Computed values

Formula  Space group  Functional  Result
HfRuRhGe  I-4m2  r²SCAN  mean net atomic charge of Hf from Bader analysis 1.67 e; mean net atomic charge of Ru from Bader analysis -0.80 e; mean net atomic charge of Rh from Bader analysis -0.85 e; mean net atomic charge of Ge from Bader analysis -0.02 e
YScOSe2  P4/nmm  r²SCAN  mean net atomic charge of Y from Bader analysis 2.17 e; mean net atomic charge of Sc from Bader analysis 1.79 e; mean net atomic charge of O from Bader analysis -1.41 e; mean net atomic charge of Se from Bader analysis -1.27 e
Cu6Zn8Al  R-3  r²SCAN  mean net atomic charge of Cu from Bader analysis -0.51 e; mean net atomic charge of Zn from Bader analysis 0.19 e; mean net atomic charge of Al from Bader analysis 1.56 e
ScNb2Ga2  P4/mbm  r²SCAN  mean net atomic charge of Sc from Bader analysis 1.42 e; mean net atomic charge of Nb from Bader analysis 0.45 e; mean net atomic charge of Ga from Bader analysis -1.15 e
V3MnRu4  R-3m  r²SCAN  mean net atomic charge of V from Bader analysis 1.15 e; mean net atomic charge of Mn from Bader analysis 0.62 e; mean net atomic charge of Ru from Bader analysis -1.02 e
PdPt2Br6  C2/c  r2SCAN+rVV10  mean net atomic charge of Pd from Bader analysis 0.45 e; mean net atomic charge of Pt from Bader analysis 0.36 e; mean net atomic charge of Br from Bader analysis -0.20 e
Y2NiGa8  P4/mmm  r²SCAN  mean net atomic charge of Y from Bader analysis 1.48 e; mean net atomic charge of Ni from Bader analysis -0.57 e; mean net atomic charge of Ga from Bader analysis -0.30 e
La2Co14B  P42/mnm  r²SCAN  mean net atomic charge of La from Bader analysis 1.36 e; mean net atomic charge of Co from Bader analysis -0.15 e; mean net atomic charge of B from Bader analysis -0.61 e
Ba3Zn2Sb4  C2/m  r2SCAN+rVV10  mean net atomic charge of Ba from Bader analysis 1.26 e; mean net atomic charge of Zn from Bader analysis 0.18 e; mean net atomic charge of Sb from Bader analysis -1.04 e
Cu2Sc2Ge4O13  P2_1/m  r2SCAN+U  mean net atomic charge of Cu from Bader analysis 1.26 e; mean net atomic charge of Sc from Bader analysis 2.16 e; mean net atomic charge of Ge from Bader analysis 2.50 e; mean net atomic charge of O from Bader analysis -1.30 e
SrCaAg2Bi2  P-3m1  r2SCAN+rVV10  mean net atomic charge of Sr from Bader analysis 1.42 e; mean net atomic charge of Ca from Bader analysis 1.42 e; mean net atomic charge of Ag from Bader analysis -0.41 e; mean net atomic charge of Bi from Bader analysis -1.01 e
CaMnAl11  C2/m  r²SCAN  mean net atomic charge of Ca from Bader analysis 1.33 e; mean net atomic charge of Mn from Bader analysis -1.17 e; mean net atomic charge of Al from Bader analysis -0.01 e
Y2FeIr4P3  P-4m2  r²SCAN  mean net atomic charge of Y from Bader analysis 1.81 e; mean net atomic charge of Fe from Bader analysis 0.52 e; mean net atomic charge of Ir from Bader analysis -0.84 e; mean net atomic charge of P from Bader analysis -0.26 e
Mg2In5Ga2  P-1  r²SCAN  mean net atomic charge of Mg from Bader analysis 1.46 e; mean net atomic charge of In from Bader analysis -0.26 e; mean net atomic charge of Ga from Bader analysis -0.80 e
Sr2ScAu4Ga3  P-4m2  r²SCAN  mean net atomic charge of Sr from Bader analysis 1.42 e; mean net atomic charge of Sc from Bader analysis 1.53 e; mean net atomic charge of Au from Bader analysis -1.23 e; mean net atomic charge of Ga from Bader analysis 0.19 e
ScMg4Ga5  P4/mmm  r²SCAN  mean net atomic charge of Sc from Bader analysis 1.35 e; mean net atomic charge of Mg from Bader analysis 1.55 e; mean net atomic charge of Ga from Bader analysis -1.51 e
CaGaN  P4/nmm  r²SCAN  mean net atomic charge of Ca from Bader analysis 1.46 e; mean net atomic charge of Ga from Bader analysis 0.31 e; mean net atomic charge of N from Bader analysis -1.77 e
Sr3CoTaO7  Aea2  r2SCAN+U  mean net atomic charge of Sr from Bader analysis 1.61 e; mean net atomic charge of Co from Bader analysis 1.67 e; mean net atomic charge of Ta from Bader analysis 2.99 e; mean net atomic charge of O from Bader analysis -1.35 e
Ba5In3Ga2Sn  P-6m2  r²SCAN  mean net atomic charge of Ba from Bader analysis 1.12 e; mean net atomic charge of In from Bader analysis -0.50 e; mean net atomic charge of Ga from Bader analysis -0.95 e; mean net atomic charge of Sn from Bader analysis -2.16 e
LaYRhPd  Amm2  r²SCAN  mean net atomic charge of La from Bader analysis 1.31 e; mean net atomic charge of Y from Bader analysis 1.62 e; mean net atomic charge of Rh from Bader analysis -1.54 e; mean net atomic charge of Pd from Bader analysis -1.39 e
Sc5Ru4In  P4/mmm  r²SCAN  mean net atomic charge of Sc from Bader analysis 1.47 e; mean net atomic charge of Ru from Bader analysis -1.61 e; mean net atomic charge of In from Bader analysis -0.93 e
NbPt6Cu  P4/mmm  r²SCAN  mean net atomic charge of Nb from Bader analysis 1.76 e; mean net atomic charge of Pt from Bader analysis -0.37 e; mean net atomic charge of Cu from Bader analysis 0.44 e
HfTiGe  I4/mmm  r²SCAN  mean net atomic charge of Hf from Bader analysis 1.28 e; mean net atomic charge of Ti from Bader analysis 0.77 e; mean net atomic charge of Ge from Bader analysis -2.05 e
La3TeI7  P3m1  r2SCAN+rVV10  mean net atomic charge of La from Bader analysis 1.84 e; mean net atomic charge of Te from Bader analysis -1.05 e; mean net atomic charge of I from Bader analysis -0.64 e